Calculated properties

MgBa2O3 [Fddd] by r2SCAN → theoretical density 5.38 g/cm3, E_hull (compound itself excluded from the hull) 288 meV/atom, cohesion energy 4.93 eV atom⁻¹
CuMg2InS4 [I-42m] by r2SCAN → theoretical density 3.36 g/cm3, E_hull (compound itself excluded from the hull) 28 meV/atom, cohesion energy 3.82 eV atom⁻¹